SCAN run on Fr4BiAsP4 (Fmm2) (remark: doubtful: it includes the strain energy of another functional's geometry) finished: mixing enthalpy with respect to Fmmm Fr2AsP2 and Fmmm Fr2BiP2 = 2.928 meV per atom